Calculated properties

Crystal & Symmetry & System & Theory & Remark & Result \\
\hline
Ni$_3$AgSn$_2$Bi & Cm & (010) surface plane, film 8.3 angstroms in thickness & r2SCAN & - & surface energy 0.9 J/m2 \\
CrRh$_2$ & P6$_3$/mmc & (10-10) surface plane, film 6.9 angstroms in thickness & MACE-MPA-0 (machine-learned potential) & - & surface energy 2.2 J/m2 \\
FePt$_4$Pd & P4/mmm & - & r2SCAN & - & density of states within about 0.2 eV of the Fermi level 1.119 states/eV per atom; spin polarisation near the Fermi level -14.20 %; largest spin moment on one atom 3.271 μB \\
CsNa$_2$Bi & P-3m1 & (10-10) surface plane, film 9.7 angstroms in thickness & r2SCAN+SOC & - & electron affinity 1.7 eV \\
Cd$_2$ZrO$_4$ & P4$_3$22 & - & MACE-MPA-0 (machine-learned potential) & - & volume 15 Å³/atom \\
H$_2$HgNCl & Pmma & neutral $\mathrm{Va_{N}}$ center, 40-atom supercell, elemental reference states & PET-OMat-S+D3(BJ) (machine-learned potential) & - & defect formation energy 2.8 eV \\
Hf2TaNbC4 & R-3m & - & HSE06 & - & density of states within about 0.4 eV of the Fermi level 0.244 states/eV per atom \\
Nb$_2$W$_8$Mo & C2/m & - & r2SCAN+SOC & - & calculated band gap 0.0 eV \\
V4CrCo & P4/mmm & (110) surface, 8.2 Å film & PBEsol & - & surface energy 2.9 J/m2 \\
Sr$_3$NiAl$_3$Ge$_2$ & P31m & neutral $\mathrm{Va_{Al}}$ center, 27-atom supercell & rev-vdW-DF2 & - & density of states within about 0.4 eV of the Fermi level 0.513 states/eV per atom \\
Cs$_2$IrFCl$_5$ & I4mm & (100) surface plane, film 7.1 angstroms in thickness & r2SCAN & - & largest spin moment on one atom 0.542 μB \\
Ti$_2$Co$_3$Al$_2$ & R3m & (11-20) surface plane, film 6.9 angstroms in thickness & r2SCAN & doubtful: the cells may differ in a second way, such as a distortion that only some of them made, so their differences needn't come from the stated change & work function 3.7 eV \\